With rev-vdW-DF2, we obtain for AlB₃N₄ in Imm2 (3 GPa) a cell volume per atom of 10 Å^3/atom.

With WC, we obtain for TaNbAsP in Imm2 ([010] axis strained uniaxially by +1.6%) a theoretical VBM–CBM gap of 0.0 eV.

Calculations on a free-standing 2D crystal of ZrSeTe (ε_yy = +2%, other strain components zero, y in-plane and ⊥ shortest lattice vector) with r2SCAN meta-GGA yield a density of electronic states g(E) within roughly 0.2 eV on either side of the Fermi level of 0.150 states/eV per atom.

With DFT (PBEsol), we obtain for NbWAsP3 in Cm (+2.4% biaxial strain in the (001) plane) a length of lattice vector a of 9.002 Å, a lattice parameter b of 3.299 Å, a cell length c of 7.465 Å, a mass per unit volume of 7.722 g/cm3, a mean NN distance of 2.467 Å and a minimum first-shell distance around As of 2.609 Å.

With DFT (PBEsol), we obtain for Pb2ZrTiO6 in Pmm2 a formation enthalpy of -2.4 eV per atom.

With DFT (PBEsol), we obtain for BeZnSeTe in P3m1 a CBM effective mass of 0.21 m_0.

With PBE0@PBE, we obtain for CsSrCl₃ in P1 a theoretical E_g^dir of 7.199 eV.

With DFT (PBE), we obtain for filled skutterudite LaRu4As12 in Im-3 a bulk modulus K of 123 GPa.

With DFT (PBE), we obtain for Cs2ClBr in P4mm (-0.5% biaxial strain in the (001) plane) a theoretical VBM–CBM gap of 4.4 eV.

With CHGNet 0.3.0 (machine-learned potential), we obtain for Co₃TiSi₈ in Cmmm (4 GPa) a cell volume per atom of 13 Å^3/atom.

Calculations on Pd₂Au₃In₂Si₃ in P2/m with PET-OMat-S (machine-learned potential) yield a formation enthalpy of -0.2 eV per atom.

With DFT (PBEsol), we obtain for Ga₃P₂As in P3m1 a mass per unit volume of 4.580 g/cm3, a mean NN distance of 2.367 Å, a length of lattice vector a of 3.896 Å, a cell length c of 9.544 Å and an average nearest-neighbor distance at the 4-coordinate Ga site of 2.386 Å.